DFT results

| crystal | space group | case | theory | remark | result |
|---|---|---|---|---|---|
| tetragonal TiCo2Al | P4/mmm | -2.4% uniaxial strain along [001], other dimensions held | SCAN | - | density of electronic states g(E) within roughly 0.2 eV on either side of the Fermi level 0.633 states/eV per atom; avg. Fermi velocity v_F 3.186 10⁵ m/s |
| orthorhombic BiGaTe2H2 | Pmm2 | - | PBE | doubtful: it includes the strain energy of another functional's geometry | E_f 0.21 eV atom⁻¹ |
| orthorhombic RbFeRhF6 | Imma | - | PBE+U | - | average volume per atom 16.4 Å3/atom |
| TiWO5 | Amm2 | -0.75% biaxial strain in the (100) plane | PBE | - | a-axis lattice constant 3.790 Å; b-axis lattice constant 3.796 Å; cell parameter along the c axis 12.75 Å; density ρ 5.643 g/cm³; mean nearest-neighbour distance 1.890 Å; shortest O nearest-neighbour distance 1.817 Å |